According to SevenNet-l3i5 (machine-learned potential), the (110) surface of beta-PtO2 in Pnnm (15.9 Å film) has a surface energy per unit area of 1.0 J m⁻².